First-principles data

TiCrTe4 (C2/m, #12)
functional: r2SCAN+rVV10
exfoliation energy E_exf (dispersion term omitted): 5.8 meV/Å^2